{"compound": "CH adlayer on the Mo(321) surface", "system": "supercell area of 1.11 nm²", "method": "rev-vdW-DF2", "work function of the adsorbate-covered surface at 0.9 per nm² [eV]": 4.38, "mean Bader charge per adsorbate at 0.9 per nm² [e]": -1.01, "work function of the adsorbate-covered surface at 3.6 per nm² [eV]": 4.21, "mean Bader charge per adsorbate at 3.6 per nm² [e]": -1.00, "work function of the adsorbate-covered surface at 5.4 per nm² [eV]": 4.09, "mean Bader charge per adsorbate at 5.4 per nm² [e]": -1.02}
{"compound": "o-HfO₂", "space_group": "Pca2₁, #29", "system": "Cu_Hf defect, chemical potentials referenced to the elemental phases", "method": "r²SCAN with HSE06 band edges", "remark": "not checked against measurements", "formation energy for EF in the middle of the band gap [eV]": 9.03, "stable charge state q at midgap EF [e]": -2}
{"compound": "elementary step C₂H₄_ads → 2 CH₂_ads at the Si-terminated tetragonal WSi₂(112) surface", "method": "r²SCAN+rVV10//rev-vdW-DF2", "remark": "the same calculation in rev-vdW-DF2 missed its lab check", "Ea from the adsorbed reactant [eV]": 1.73, "transition-state energy relative to the gas-phase reactant [eV]": 0.11}
{"compound": "the gas-phase dissociative electron attachment e⁻ + CoCl(CO)2 → CoCl(CO)⁻ + CO", "method": "PBE0-D3(BJ)//ωB97X-D3(BJ)", "remark": "not checked against measurements", "0 K thermochemical threshold energy [eV]": -0.66}
{"compound": "Y3PbC", "space_group": "Pm-3m", "system": "r2SCAN structure", "method": "LAK + Boltzmann transport with a constant mean free path", "remark": "not checked against measurements", "transverse Lorentz-force magnetoresistance Δρ/ρ (mean over three axes, B × MFP = 100 T nm) [%]": 0.56, "transverse Lorentz-force magnetoresistance Δρ/ρ (mean over three axes, B × MFP = 1000 T nm) [%]": 18, "orbital contribution to the longitudinal magnetoresistance at Bλ = 100 T nm, averaged over x, y and z [%]": 0.10, "orbital contribution to the longitudinal magnetoresistance at Bλ = 1000 T nm, averaged over x, y and z [%]": 2.1}
{"compound": "bare TiN(100) surface", "system": "WF6 adsorbed, surface cell area 1.16 nm²", "method": "optB88-vdW//r²SCAN+rVV10", "remark": "not checked against measurements", "energy change on adsorption of the intact molecule (negative if bound) [eV]": -3.18}
{"compound": "a-InGaZnO₄:O_i", "system": "peroxide when q = 0, with d(O–In) = 2.16, 2.40 Å for one O, d(O–Ga) = 1.86 Å and d(O–In) = 2.24 Å for the other", "method": "DD-PBE0", "remark": "a learned potential made the glass; not checked against measurements, and a related check on crystals missed; a single hole may be bound too weakly; one site in one model", "effective electron–electron correlation energy U [eV]": -0.75}
{"compound": "MoSi₂(10-11) surface reaction SiCl₂F* → SiClF* + Cl* (hexagonal crystal structure, Si-terminated slab)", "method": "harmonic transition-state theory on rev-vdW-DF2", "remark": "this method missed its lab check on barriers; the saddle has no imaginary mode on a rigid slab", "log10(kf/s⁻¹) at 200 °C": 11.5, "log10(kf/s⁻¹) at 300 °C": 11.6, "log10(kf/s⁻¹) at 400 °C": 11.7, "log10 of the site-normalized backward rate constant in s⁻¹ at unit coverages, 300 °C": 6.2}
{"compound": "2H-WS₂", "space_group": "P6₃/mmc, #194", "system": "Cl_S–N_S center, 2H polytype, at the measured lattice, charge 0, C3v symmetry, local vibrational mode: the highest of 3, 2-fold degenerate", "method": "DFT (r2SCAN)", "fractional contribution of the defect's nitrogen atom to the kinetic energy of the mode": 0.96}
{"compound": "baddeleyite-type TiO2 with 4 Hf for Ti in 8 formula units", "system": "single quasirandom atomic arrangement, relaxed to σij = 0", "method": "DFT (PBEsol)", "remark": "not checked against measurements; functionals give different forms of the baddeleyite-type cell; these methods wrongly put other TiO2 phases below rutile; the baddeleyite-type cell's phonons weren't tested", "energy difference ΔE relative to the rutile structure [meV per formula unit]": -92.2}
{"compound": "bare Rh(111)", "system": "S atom (bonded to 3 Rh of the surface) of reacted H2S (split into S (on Rh) and 2 × H (on Rh)), coverage 1.01 per nm²", "method": "r²SCAN on r²SCAN+rVV10 geometries", "remark": "other products may be lower", "S Bader charge (ground state) [e]": -0.22, "Bader charge of S with the core hole (hole charge included) [e]": -0.31, "ΔN_Bader of the adsorbate (core-hole state minus ground state, overestimates charge transfer)": 1.09}
{"compound": "the reaction Ru(cod)(CO)* → Ru(CO)* + cod* on Ru(0001)", "system": "cod: 1,5-cyclooctadiene", "method": "rev-vdW-DF2", "remark": "this method missed its lab check; the barrier may be too low, as DFT didn't follow the whole path; DFT didn't follow the whole path", "Ea from the adsorbed reactant [eV]": 1.24}
{"compound": "SiO₂ (amorphous) with 2.1 × 10¹⁴ OSiMe3/cm² and 2.1 × 10¹⁴ OH/cm²", "system": "etch step (*O)3Si(OSi(CH3)3) + HF(g) → (*O)3SiF + Si(CH3)3(OH)(g) (HF replacing OSi(CH3)3), initial d(Si-O) = 1.59, 1.61, 1.65, 1.65 Å at the reacting Si, 1.59 Å bond broken, cell area 1.45 nm²", "method": "RPBE//r²SCAN+rVV10", "remark": "r2SCAN+rVV10 missed its lab check on barriers; one patch of a glass that a learned potential made; one site of one small amorphous model", "barrier height ΔE‡ above the adsorbed pre-reaction complex [eV]": 1.19, "transition-state energy relative to the separated reactants [eV]": 1.04, "transition-state energy relative to the adsorbed products [eV]": 1.63}
{"compound": "amorphous In-Ga-Zn-O (In:Ga:Zn = 1:3:6)", "system": "H atom (neighbours Zn at 1.81 Å (which has 5 O), Zn at 1.83 Å (4 O); nearest O at 2.18 and 2.52 Å) with the most spin in its sphere at interstitial H (charge 0; as H on metal; nearest metals Zn at 1.8 Å, Zn at 1.8 Å, Ga at 2.9 Å, Ga at 2.9 Å and Zn at 3.2 Å)", "method": "LAK on r²SCAN geometries", "remark": "a learned potential made the glass; the structure isn't a minimum in HSE06; this form is never the stable one in HSE06", "¹H a_iso [MHz]": 805, "smallest-magnitude eigenvalue of the ¹H hyperfine matrix [MHz]": 803, "A_mid(¹H) (hyperfine principal value of intermediate magnitude) [MHz]": 805, "¹H hyperfine coupling tensor principal component (largest in magnitude) [MHz]": 808}
{"compound": "gas-phase reaction Ru(Me-amd)2(CO)2 → Ru(Me-amd)(CH3)(CO)2 + CH3NCNCH3", "system": "Me-amd: N,N'-dimethylacetamidinate", "method": "r²SCAN+rVV10//PBE0-D3(BJ)", "remark": "not checked against measurements", "enthalpy change for the reaction at 298 K [kJ/mol]": 204.5}
{"compound": "gaseous Te(OH)2⁻", "system": "doublet, anion of: dihydroxotellurium", "method": "ωB97X-D3(BJ)", "Hirshfeld partial charge on tellurium [e]": -0.20, "Hirshfeld group charge of each hydroxido ligand [e]": -0.40, "Hirshfeld ρs(Te)": 0.77, "net Hirshfeld spin on each coordinated OH group": 0.12}
{"compound": "wz-GaN with a cation-site B concentration of 8.33%", "system": "(0001) thin film, in-plane biaxial strain -3%, one Ga₄₄B₄N₄₈ quasirandom supercell, homogeneous ferroelectric switching along the path through the planar h-BN-like configuration", "method": "r²SCAN+rVV10", "remark": "this method missed its lab check; real films switch at far lower fields", "intrinsic coercive field from the maximum slope of the switching path, forward [MV/cm]": 56.8, "backward intrinsic coercive field (maximum-slope estimate from the switching path) [MV/cm]": 56.4}
{"compound": "β-Si3N4(0001) with 6.0 NH2 and 6.0 NH per nm²", "system": "O atom (in C5H13O2Si; bonded to C and Si; one of 2 alike) of the adsorbed product of the step N-H* + Si(nPr)(OMe)3 → N-Si(nPr)(OMe)2* + MeOH, coverage 0.67 per nm²", "method": "r²SCAN ΔSCF on r²SCAN+rVV10 geometries", "remark": "not checked against measurements; the product may have lower forms", "core-level O 1s binding-energy shift (relative to O bonded to C and Si in gaseous Si(nPr)(OMe)3) [eV]": -1.48, "initial-state part of the O 1s shift (relative to O bonded to C and Si in gaseous Si(nPr)(OMe)3) [eV]": -0.48, "final-state (screening) part of the O 1s shift (relative to O bonded to C and Si in gaseous Si(nPr)(OMe)3) [eV]": -1.00}
{"compound": "AlN (aluminum nitride)", "system": "As_N defect, charge +2, spin 1, about Cs symmetry, nucleus: Al with 3 N at 1.84 to 1.86 Å and 1 As at 2.31 Å, 2.31 Å from the atom with the most spin", "method": "hybrid DFT (HSE06)", "remark": "the isotropic part lacks core polarization", "aluminum-27 A-tensor principal value closest to zero [MHz]": -8.16, "aluminum-27 A-tensor principal value ranked second by magnitude [MHz]": -11.9, "largest-magnitude principal value of the ²⁷Al hyperfine tensor [MHz]": -12.1}
{"compound": "CuAu-I ordered GaInAs₂", "space_group": "P-4m2, #115", "system": "Si_Ga–Hᵢ center, In and Ga in alternate (001) planes (the real alloy is mostly random), charge 0, Cs symmetry, local vibrational mode: the 2nd highest of 5, a bend or wag of H across its bond to Si", "method": "DFT (r2SCAN)", "vibrational frequency in the harmonic approximation [cm^-1]": 897, "harmonic wavenumber for a supercell of 64 lattice sites with single-k-point sampling [cm^-1]": 916, "harmonic vibrational frequency of the deuterated defect (H → D) [cm^-1]": 637}
{"compound": "Al₂O₃ with an amorphous structure", "system": "reaction Al-O + NH3 → Al-NH2 + H-O of one molecule with one Al-O bond, attack on the Al of an AlO5 unit at one 1.83 Å bond chosen for a low saddle point, leaving O shared by 3 Al at 118° and 148° to that bond", "method": "r²SCAN on r²SCAN+rVV10 geometries", "remark": "not checked against measurements; a learned potential made the glass; other bonds change too; the search is unsure in glasses with a metal; includes a lasting rearrangement of the glass", "pre-reaction complex (PRC) formation energy from the free gas molecule and the empty glass host [eV]": -0.13}
{"compound": "gas-phase reaction SnCl3(NEt2) → SnHCl3 + EtN=CHMe", "method": "CCSD(T)//PBE0-D3(BJ)", "remark": "not checked against measurements", "ΔH(298 K) of reaction [kJ/mol]": 87.2}
{"compound": "a single Mo adatom on Cu(111) with Ru in a quarter of its top layer", "method": "r²SCAN+rVV10", "remark": "not checked against measurements; the adatom is metastable, as it's lower once it enters or rearranges the surface; it may sink or react before it hops; the slab's magnetism may be an artefact; the added element's arrangement is assumed", "activation energy for adatom hopping along the easiest direction [eV]": 0.868, "Ea (exchange mechanism, adatom with surface atom) [eV]": 1.182}
{"compound": "NbAs (niobium arsenide)", "space_group": "I4₁md, #109", "system": "free-standing (100) slab, 0.69 nm thick,, 4-atomic-layer slab, ordered H adsorption on the top side at a coverage of 2.4 × 10¹⁴ atoms/cm², conduction along [010] at 300 K", "method": "DFT (r2SCAN)", "remark": "not checked against measurements; a slightly lower magnetic state may exist; for the clean film: a slightly lower magnetic state may exist", "ballistic conductance ratio G/G_clean (same crystallographic direction)": 0.865}
{"compound": "Sc on the Al site at the coincidence interface between Al₃Sc(111) and N-terminated TaN(0001) in the WC structure", "system": "substituting on the most compressed Al site, one antisite atom per 0.87 nm², matched at 1:4 surface cells, rotated by 0°, TaN strained by -1.6% and -1.6%", "method": "DFT (r2SCAN)", "remark": "not checked against measurements; an idealized interface, with no sites tried inside the TaN", "segregation energy from substitutional solution in the Al₃Sc bulk (negative when the solute is bound) [eV]": -1.73}
{"compound": "gas-phase formation of Ti(C₂H₅)F₃ and Zn(C₂H₅)F from TiF₄ and Zn(C₂H₅)₂ via ligand exchange", "method": "ωB97X-D3(BJ)", "S(TS) − S(separated reactants) at 298 K and 1 bar on the singlet spin surface [J/(mol K)]": -174.3, "zero-point energy correction to the activation enthalpy from separated reactants (singlet pathway) [kJ/mol]": 3.6}
{"compound": "solution-phase equilibrium [MnF(H₂O)₅]⁺ ⇄ [MnF(OH)(H₂O)₄] + H⁺ (solvent: water)", "method": "ωB97M-V/SMD//B3LYP-D4 with no outer waters and a literature proton hydration energy", "remark": "this method missed its lab check; the method's mean absolute error on like measurements is 4.1 log units", "acidity constant pK_a at 25 °C": 12.0, "ΔrG° at 25 °C [kJ/mol]": 68.3}
{"compound": "sinoite (Si₂N₂O)", "system": "N_O–Hᵢ center, charge -1, spin 1/2, about Cs symmetry, nucleus: O with 2 Si at 1.62 Å, 3.44 Å from the atom with the most spin", "method": "hybrid DFT (HSE06)", "remark": "this charge is never the stable one", "smallest-magnitude principal value of the ¹⁷O hyperfine tensor [MHz]": -24.1, "¹⁷O principal hyperfine coupling constant (middle by magnitude) [MHz]": -24.3, "principal component of A(¹⁷O) with the largest absolute value [MHz]": -36.0, "core-polarisation term of the isotropic ¹⁷O HFCC [MHz]": 2.62}
{"compound": "GaN (gallium nitride)", "system": "Li_Ga–Si_Ga center, charge -1, Cs symmetry, local vibrational mode: the 2nd highest of 5 found about its light atoms, mainly a stretch of N-Si", "method": "DFT (r2SCAN)", "remark": "further local modes may be missing; may lie within the host's longitudinal optical band", "vibrational frequency in the harmonic approximation [cm^-1]": 763, "harmonic wavenumber for ²⁸Si → ³⁰Si isotopic substitution at the Si atom of the defect [cm^-1]": 760, "harmonic vibrational frequency with one ¹⁴N atom 1.79 Å from the defect's Si replaced by ¹⁵N [cm^-1]": 753}
{"compound": "a free-standing (210) film of 2 cation layers cut from brookite (Pbca) TiO2", "system": "indexed on a 9.2 × 5.4 × 5.1 Å cell, bare", "method": "r²SCAN+rVV10", "remark": "not checked against measurements", "average cation Bader charge in cation layer 1 from the surface (averaged over both surfaces) [e]": 2.29}
{"compound": "Si(111), with one H on each top Si atom, after replacing 7.8 H per nm² by Br", "system": "1.15 nm² cell", "method": "r²SCAN+rVV10", "nbb,broken per simulation cell": 0.0}
{"compound": "amorphous In-Ga-Zn oxide (In:Ga:Zn = 3:1:1)", "system": "O atom (bonded to 2 In and 1 Ga; to 3 In and 1 Ga without the defect; 2.33 Å from the defect) at an O vacancy (charge 0; the missing O was bonded to 2 In and 1 Ga; nearest metals Ga at 1.6 Å, In at 1.9 Å, In at 2.6 Å, In at 3.5 Å and In at 3.7 Å)", "method": "DFT (r2SCAN)", "remark": "such values missed their lab check; a learned potential made the glass; it may ionize in a larger cell", "C_Q(¹⁷O) [MHz]": 3.92, "quadrupolar asymmetry": 0.28}